{"compound": "PbSrTi2O6", "space_group": "P4mm", "system": "on the lattice of BaSrTi2O6", "method": "DFT-PBEsol", "remark": "doubtful", "effective mass of electrons [m_e]": 0.72}
{"compound": "B6N5Sb", "space_group": "P-62m", "method": "GFN1-xTB (tight binding)", "remark": "doubtful: the gap is so narrow that the bands may be inverted", "effective mass of electrons [m_e]": 0.21}
{"compound": "TiSiN2O", "space_group": "P21", "method": "PBE+U", "remark": "doubtful", "effective mass of electrons [m_e]": 4.41}
{"compound": "ZnGa2S4", "space_group": "I-4", "system": "on the lattice of ZnGa2Se4", "method": "SCAN", "effective mass of electrons [m_e]": 0.23}
{"compound": "ordered Mg0.6Cd0.4O", "space_group": "I4/mmm", "method": "DFT-PBE", "effective mass of electrons [m_e]": 0.23}
{"compound": "ZrGeSi2O8", "space_group": "P3", "system": "at 2 GPa", "method": "GLLB-SC", "effective mass of electrons [m_e]": 0.75}
{"compound": "ordered Cd0.2Zn0.8S", "space_group": "P3m1", "method": "mBJ", "effective mass of electrons [m_e]": 0.39}
{"compound": "GeSi2O6", "space_group": "C222", "method": "PBE+D3(BJ)", "effective mass of electrons [m_e]": 0.55}
{"compound": "LiBS2", "space_group": "R3m", "system": "at 8 GPa", "method": "PW91", "effective mass of electrons [m_e]": 0.44}
{"compound": "CsLuS2O8", "space_group": "C2/m", "method": "PBE+D3", "effective mass of electrons [m_e]": 0.56}
{"compound": "Ga2Sb2S3Te2Se", "system": "two-dimensional crystal", "method": "DFT-PBEsol", "remark": "doubtful", "effective mass of electrons [m_e]": 0.75}
{"compound": "HfWO5", "space_group": "Pmn21", "system": "-1.5% uniaxial strain along [001], other dimensions held", "method": "DFT-PBE", "effective mass of electrons [m_e]": 0.80}